Simulation summary

[r2SCAN meta-GGA] orthorhombic ordered Sc0.5In0.5N (space group No. 33): magnetization M = 0.00 μB per atom
[r2SCAN+U] perovskite RbUO3: phonon mean free path at 50% cumulative lattice thermal conductivity at 300 K (BTE, r2SCAN+U) = 14.3 nm, 4-phonon to total scattering rate ratio τ_4ph⁻¹/τ_tot⁻¹ for heat-carrying modes (phonon BTE, r2SCAN+U, 300 K) = 9.3 %
[strained cells' levels (r2SCAN, without spin-orbit coupling)] tetragonal Li2HgSiTe4 (space group No. 121): deformation potential E_def of the valence band = 1.6 eV
[r2SCAN meta-GGA] HoMnGe (space group Pnma): ΔEf = -0.71 eV atom⁻¹